YSiO (No. 129) was studied in r2SCAN (remark: with most of the surface rearranged), where its contribution of {001} to the surface area of the equilibrium crystal shape (ECS) equals 0.0 %.
Within r2SCAN+rVV10, NaZn2InTe4 (I-42m) is found to have a contribution of {001} to the surface area of the equilibrium crystal shape (ECS) of 1.4 %.